Calculated properties

PBE predicts that the (1 0 0) facet of rutile-type zirconium(IV) oxide (9.7 Å film) has an E_surf of 1.11 J m⁻². In the lab, ZrO2 (phase not stated) shows a mean surface energy of 0.6 J/m².
PBEsol predicts that the (1 1 0) facet of L21 AlRu2Nb (8.7 Å film) has an electronic DOS in a window of about ±0.2 eV centered on the Fermi energy of 0.587 states/eV per atom.